Mg2SiO4 in P-3m1, Sb_Si center, substituted fraction x = 1/6 by DFT (PBEsol) => substitution energy E_sub 6.61 eV
InGaNSb in Pmn21 by HISS => computed electronic band gap 0.00 eV
CuSi2P3 in Cc, Se_P center (site 2 of 3), substituted fraction x = 1/18 by r2SCAN meta-GGA => lattice parameter along the a axis 6.396 Å, lattice constant b 11.11 Å, cell length c 6.400 Å, average nearest-neighbor distance at the 4-coordinate dopant site 2.459 Å, ΔV_atom/V_atom 0.985 %
Au2CuAlTe4 in I-42m, Sn_Cu center, substituted fraction x = 1/4 by DFT (PBEsol) => electronic density of states near the Fermi level (within about 0.4 eV) 0.449 states/eV per atom
BaCuAsS4 in I-4, Se_S center, x_Se = 3.12% by DD-r2SCANH (remark: doubtful: the k-mesh, or the interpolation on it, may be too coarse) => computed maximum bandgap in the neighbourhood of the Fermi energy 2.366 eV, computed gap between the highest occupied and lowest unoccupied levels 2.366 eV
AgNi2GaF8 in Cmmm, (100) face, t_film = 10.0 Å by HISS => computed electronic band gap 3.77 eV
SrAu6Ga4 in P-6m2, Sn_Ga center (9-fold site), substituted fraction x = 1/12 by DFT (PBEsol) => electronic density of states near the Fermi level (within about 0.4 eV) 0.329 states/eV per atom
CaSc2SiN4 in Cmcm, neutral Ca vacancy, 48-atom cell by DFT (PBEsol) => computed maximum bandgap in the neighbourhood of the Fermi energy 1.207 eV, computed gap between the highest occupied and lowest unoccupied levels 0.000 eV
MgZr2Pd9 in P4/mmm, neutral Zr_Pd center (site 3 of 4), 24-atom supercell, referenced to the pure elements by r2SCAN-L (remark: doubtful: it includes the strain energy of another functional's geometry) => formation enthalpy 1.88 eV
LaYAgAl in F-43m, (110) surface, 7.8 Å film by HSE06 hybrid DFT => computed electronic band gap 0.00 eV
TaVGe in Pnma, Zr_V center, x_Zr = 12.5% by DFT (PBEsol) => electronic density of states near the Fermi level (within about 0.4 eV) 0.452 states/eV per atom
cubic BaMoO3, Ca_Mo center, substituted fraction x = 1/8 by r2SCAN+D3(BJ) => electronic density of states near the Fermi level (within about 0.4 eV) 0.341 states/eV per atom
PdCuZn2 in P4/mmm by HSE06 hybrid DFT => electronic density of states near the Fermi level (within about 0.4 eV) 0.271 states/eV per atom
cassiterite (SnO2), (101) face, t_film = 10.7 Å by DFT-LDA => computed electronic band gap 0.56 eV [experiment: bulk SnO2 (tetragonal, P42/mnm): band gap 3.6 eV]
Tl2ZnSiTe4 in I-42m by HSE06 hybrid DFT => V/N 31.4 Å³/atom
La2AuIn8 in P4/mmm, Pt substituting for Au, 1 in 4 by HSEsol => electronic density of states near the Fermi level (within about 0.4 eV) 0.347 states/eV per atom